First-principles data

crystal  symmetry  system  method  remark  result  experiment
ZrS2I2  P-1  sheet, 2 layers  HISS  -  calculated band gap 2.6 eV  -
ScInTe2  R3m, no. 160  point defect Sb_Te (site 1 of 2), 1 in 14  PET-OMat-S (machine-learned potential)  -  substitution energy 1.3 eV  -
MgScNO  P4/mmm, no. 123  point defect Hf_Sc, 1 in 8  MACE-MPA-0 (machine-learned potential)  -  substitution energy 0.7 eV  -
rhombohedral bismuth ferrite  R3c, no. 161  point defect Au_Bi, 1 in 8  GGA-PBEsol  -  substitution energy 4.0 eV  -
Pt5ZnAs  P4/mmm  neutral Zn-on-As antisite, 28-atom cell  r²SCAN  -  density of states within about 0.4 eV of the Fermi level 0.597 states/eV per atom  -
TiPtAu  P4/nmm, no. 129  (101) face, 9.3 Å film  r2SCAN+rVV10  -  calculated band gap 0.0 eV  -
Cu4ZrSnS6  Cm, no. 8  -  GGA-PBEsol  doubtful: it relaxed to a cell whose proportions differ from the given one's by over 8%  energy of formation -0.6 eV per atom  -
Sc5ZrRh6  Cmmm, no. 65  (010) face, 6.7 Å film  r²SCAN  -  mean distance to the nearest neighbour 2.733 Å; distance between the film's outermost nuclei 4.739 Å; shortest distance between two atoms 2.666 Å  -
NbCrN  P4/nmm, no. 129  -  OFR2  -  density of states within about 0.4 eV of the Fermi level 0.388 states/eV per atom  -
BaSn2Ge2  I4/mmm, no. 139  neutral point defect V_Ba, 25-atom cell, from the pure elements  rev-vdW-DF2  doubtful: it includes the strain energy of another functional's geometry  defect formation energy 2.7 eV  -
ScGa2Al3N6  P3m1, no. 156  point defect S_N (site 4 of 6), 1 in 18  OFR2  -  net spin moment of the cell 0.956 μB; largest spin moment on one atom 0.109 μB  -
Zr2PdAl  -  film, in (110) orientation,, about 11 Å thick  TM  -  density of states within about 0.2 eV of the Fermi level 0.764 states/eV per atom  -
Co4P4TeSe3  Pc, no. 7  -  LDA+U  doubtful: it includes the strain energy of another functional's geometry  energy of mixing from CoPSe and CoPTe in the Pbca structure 20.40 meV/atom  -
zinc-blende MgSe  F-43m  Cr substituting for Mg, 3.7% Cr  HSE06  doubtful: differences from other cells or methods may come from unequal k-meshes, smearings or other settings  calculated widest gap near the Fermi level 2.047 eV; calculated gap between filled and empty levels 2.047 eV  undoped MgSe (zinc blende, F-43m): band gap = 4.05 eV (300 K)
Sc2VO5  I-4, no. 82  point defect Nb_V (4-fold site), 1 in 5  r²SCAN  -  net spin moment of the cell 5 μB; largest spin moment on one atom 1.013 μB  -
Rb2TlInO4  P2/m  neutral In vacancy, 32-atom cell  r2SCAN-L  -  net spin moment of the cell 3 μB; largest spin moment on one atom 0.241 μB  -
1T-calcium iodide  -  2D form, 4 layers  r2SCAN+D3(BJ)-ATM  -  calculated band gap 4.2 eV  bulk CaI2 (P-3m1): band gap = 6.0 eV
Sc5Te3  P63/mcm, no. 193  point defect Mo_Sc (5-fold site), 1 in 20  LDA  -  density of states within about 0.4 eV of the Fermi level 0.908 states/eV per atom  -
Mn2Co2Ni5  C2/m  -  LDA  -  net moment 1.3 μB per atom  -
Ta4N5  I4/m, no. 87  point defect Fe_Ta, 1 in 16  r2SCAN-L  -  density of states within about 0.4 eV of the Fermi level 0.200 states/eV per atom; spin polarisation near the Fermi level -12.56 %; net spin moment of the cell 3.211 μB; largest spin moment on one atom 3.057 μB  -
V3PtN  C2/m, no. 12  (100) face, 17.6 Å film  r²SCAN  -  mean distance to the nearest neighbour 2.098 Å; distance between the film's outermost nuclei 15.55 Å; shortest distance between two atoms 1.922 Å  -
Fe5Ga2Si  I4/mmm, no. 139  -  vdW-DF2  -  density of states within about 0.4 eV of the Fermi level 0.808 states/eV per atom; spin polarisation near the Fermi level 16.38 %; largest spin moment on one atom 1.973 μB  -
YAu  Cmcm  (100) surface, 11.1 Å film  HSE06  -  work function 3.3 eV  -
Pt4S3Se4Te  Cm, no. 8  neutral point defect Pt_S (site 3 of 3), 24-atom cell, from the pure elements  rVV10  doubtful: it relaxed to a cell whose proportions differ from the given one's by over 8%  defect formation energy 1.2 eV  -
Sr3Au2In7  C2/m, no. 12  -  r2SCAN+rVV10  -  volume 26 Å³ per atom  -
AgCuF3  Pnma, no. 62  (100) face, 8.3 Å film  GGA-PBEsol  doubtful  net moment 0.1 μB per atom  -
YScPd2Ga2  P-3m1, no. 164  (11-20) face, 6.6 Å film  WC  -  work function 3.7 eV  -
MgV2Cl6  C2/m, no. 12  2D form, 1 layer  r²SCAN  not the ground state; doubtful  mean electron mass 1.35 electron masses  -
Sn7ZnO8  Amm2, no. 38  point defect Cu_Sn (site 2 of 5), 1 in 14  MACE-MPA-0+D3(BJ) (machine-learned potential)  -  substitution energy 2.0 eV  -
Fe15GaAl4  P4/mmm, no. 123  point defect Os_Fe (site 3 of 6), 3.33% Os  GGA-PBEsol  -  density of states within about 0.4 eV of the Fermi level 0.743 states/eV per atom; spin polarisation near the Fermi level -21.77 %; net spin moment of the cell 66.05 μB; largest spin moment on one atom 2.355 μB  -
LiBa2ReN4  P21/m, no. 11  -  CAM-B3LYP  -  calculated widest gap near the Fermi level 5.731 eV; calculated gap between filled and empty levels 5.731 eV  -
BaSr2Cu  R-3m, no. 166  (11-20) face, 10.9 Å film  HSE06  doubtful: it includes the strain energy of another functional's geometry  surface energy 0.4 J/m²  -